First-principles data

compound & symmetry & system & theory & remark & result \\
\hline
SiH2I adsorbed on Si-terminated tetragonal MoSi2(112) precovered with 4.0 N(CH3)2 per nm² & - & 1.24 nm² cell & optB88-vdW//rev-vdW-DF2 & the same calculation in rev-vdW-DF2 missed its lab check on clean surfaces & formation energy referenced to gas-phase SiH$_{4}$, HI and H$_{2}$ -1.30 eV; weakening of adsorption relative to the clean surface (positive if weaker) 0.47 eV \\
c-diindium trioxide & - & bismuth-for-indium substitution, charge +1, spin 1/2, on the In site with 6 O at a mean 2.19 Å, about C2 symmetry, nucleus: Bi with 6 O at 2.17 to 2.25 Å, part of the defect and with the most spin & PBEsol on HSE06 geometries & the isotropic part lacks core polarization & A$_{iso}$(²⁰⁹Bi) 20163 MHz; b for ²⁰⁹Bi (A∥ = a + 2b) 5.41 MHz \\
pre-reaction complex of the gas-phase protolysis AlH(CH$_{3}$)$_{2}$ + PH$_{3}$ → AlH(CH$_{3}$)(PH$_{2}$) + CH$_{4}$ & - & in the singlet electronic state & ωB97X-D3(BJ) & - & separation of the hydrogen and carbon atoms between which the reaction forms a bond 3.90 angstrom; MBO of the H–C bond that forms in the reaction 0.00 \\
Dy2O3 & Ia-3 & Ag on Dy's site, on the 8a site with 6 O neighbours at a mean 2.28 Å & DFT-HSE06 & less sure for a partly filled d or f shell; the host's gap may be too narrow & charge-state transition level (1+/2+) referenced to the VBM 0.65 eV; charge-state transition level (1+/2+) under the CBM 4.81 eV; charge-state transition level (0/1+) referenced to the VBM 1.07 eV; charge-state transition level (0/1+) under the CBM 4.39 eV; charge-state transition level (1-/0) referenced to the VBM 1.81 eV; charge-state transition level (1-/0) under the CBM 3.65 eV \\
amorphous mixed oxide of indium, gallium and zinc in the atomic proportions 4:1:1 & - & H atom (neighbours In at 2.06 Å (which has 5 O), In at 2.12 Å (4 O), In at 2.19 Å (4 O); nearest O at 2.71 and 2.75 Å) at an O vacancy holding one H (charge +1; as H on metal; the missing O was bonded to 3 In; nearest metals In at 2.1 Å, In at 2.2 Å, In at 2.2 Å, In at 3.0 Å and In at 3.5 Å) & DFT-r2SCAN & such values missed their lab check, which had only other elements; a learned potential made the glass; the sign means little, as η is near 1 & electric quadrupole coupling constant C_Q of the ²H nucleus -0.027 MHz; EFG tensor asymmetry 0.96 \\
reaction 5 TiCpCl3(g) + 7 SiH3CH3(g) → Ti5Si3(s) + 5 CpH(g) + 7/2 C2H4(g) + 4 SiH3Cl(g) + 11 HCl(g) & - & - & optB88-vdW//rev-vdW-DF2 & this method missed its lab check, putting depositions too far uphill & electronic reaction energy ΔE$_{r}$ 22.35 eV; ΔG at 200 °C with each gas at 1 bar 14.49 eV; ΔG at 300 °C with each gas at 1 bar 13.00 eV; ΔG at 400 °C with each gas at 1 bar 11.52 eV \\
near-interface Zn_Hf in an a-HfO$_{2}$/a-In$_{3}$GaZn$_{2}$O$_{8}$ stack & - & within a-HfO$_{2}$, 0.9 Å beyond interface 2, first shell of 8 O & DFT-HSE06 & one site in one model; includes a wider rearrangement of the stack; involves a charge at which the stack's own anions bond to each other; this method missed its lab check & defect level (0/-2) above E$_{V}$ of a-In$_{3}$GaZn$_{2}$O$_{8}$ 1.68 eV; E$_{C}$ − E$_{t}$ (0/-2, a-In$_{3}$GaZn$_{2}$O$_{8}$) 0.59 eV; defect level (0/-2) above E$_{V}$ of a-HfO$_{2}$ 1.63 eV; E$_{C}$ − E$_{t}$ (0/-2, a-HfO$_{2}$) 3.93 eV \\
Ni_Mo–H_ad complex in free-standing monolayer 2H-MoS$_{2}$ & - & - & rev-vdW-DF2 & - & preferred charge state when the Fermi level lies at the middle of the band gap 0.00 e \\
HfZrO$_{4}$ (hafnium zirconate) & P2$_{1}$, No. 4 & cobalt interstitial, ordered phase of the alloy, optimal growth conditions for incorporation, Co chemical potential 0 eV relative to its elemental reference & r²SCAN with HSE06 band edges & a lower state may be missing; not checked against measurements & formation energy at the VBM for charge state -3 18.50 eV; defect formation energy E^f for a mid-gap Fermi level 2.80 eV \\
gas-phase ligand exchange TiHCpCl2 + SiH4 → TiH2CpCl + SiH3Cl & - & - & ωB97X-D3(BJ) & - & ΔS‡(298 K, 1 bar) relative to separated reactants on the singlet surface -152.7 J/(mol K); vibrational zero-point component of Δ‡H on the singlet PES referenced to the separated reactants 8.3 kJ/mol \\
bare monoclinic HfO2(001) & - & surface O atom (bonded to H and 2 Hf; 0.1 Å above the adsorbate-free surface's top heavy atom) beside reacted H2O2 (split into HO2 (on Hf) and H (on O)), coverage 0.95 per nm² & HSE06 ΔSCF on r²SCAN+rVV10 geometries & its lab check passed, but had no case like this; the surface is metastable, as it has a lower form; other products may be lower & E$_{B}$(O 1s) (adsorbate-free surface E$_{vac}$ = 0, calibrated to one experimental line) 537.42 eV; O 1s binding energy shift relative to the substrate peak 1.38 eV \\
stack of 6 WS$_{2}$ monolayers in AbA/BcB/AbA/BcB/CaC/BcB order from the bottom & - & sites labeled bottom to top, uppercase for anions and lowercase for cations & r²SCAN+rVV10 & not checked against measurements & interlayer binding energy per interface 22.39 meV/Å^2 \\
In-Ga-O in the amorphous phase (In:Ga at. ratio 1:2) & - & O atom (bonded to 3 Ga; 2.71 Å from the defect) at interstitial H (charge +1; as a hydroxyl; nearest metals Ga at 2.4 Å, Ga at 2.5 Å, In at 2.6 Å, Ga at 2.9 Å and In at 3.3 Å) & DFT-r2SCAN & such values missed their lab check; a learned potential made the glass; includes a lasting rearrangement of the glass & ¹⁷O quadrupole coupling C_Q (eQV_zz/h) 5.03 MHz; EFG tensor asymmetry 0.81 \\
In-Zn-O in the amorphous phase (In:Zn at. ratio 5:1) & - & Zn atom (neighbours O at 1.85, 1.91 and 1.94 Å; nearest metal Zn at 3.28 Å; 2.68 Å from the defect) at an O vacancy (charge +2; the missing O was bonded to 3 In and 1 Zn; nearest metals In at 2.2 Å, In at 2.3 Å, Zn at 2.7 Å, In at 2.7 Å and In at 3.4 Å) & HSE06 ΔSCF on r²SCAN geometries & not checked against measurements; a learned potential made the glass; without the cell's charged background, about 0.2 eV higher per unit of positive charge & E$_{B}$(Zn 2p) − ⟨E$_{B}$(Zn 2p, defect-free film)⟩ 0.56 eV \\
hexagonal lanthanum sesquioxide & P$\bar{3}$m1, No. 164 & hafnium–oxygen complex (Hf$_{La}$–O$_{i}$), charge 0, spin 1/2, about Cs symmetry, nucleus: La with 7 O at 2.33 to 2.92 Å, 5.27 Å from the atom with the most spin & DD-PBE0 on HSE06 geometries & this charge is never the stable one & site spin magnetisation (Voronoi-cell integration) 0.000 electrons \\
TS1 for Si–N bond cleavage in Si(OH)$_{3}$–NH$_{2}$ (silicon nitride cluster model) by OH⁻ in water & - & 2 further explicit waters, etchant at 1 mol/L, associative path; at this point: Si-O forms & B3LYP-D4/C-PCM & - & d(Si–N) for the bond to the leaving group 1.714 angstrom; unsigned wavenumber of the imaginary mode 157 cm^-1; interatomic distance r(Si-O) for the developing bond 2.406 angstrom; entering group–reaction centre–leaving group angle 81 degrees \\